DFT results

Calculations on ordered ZrS1.25Se0.75 (P3m1) with r²SCAN yield a theoretical E_g (direct) of 0.927 eV. With GGA-PBEsol, we obtain for LiBiO3 (P21/c) (remark: without LO-TO splitting) a top zone-centre optical mode of 675 cm-1.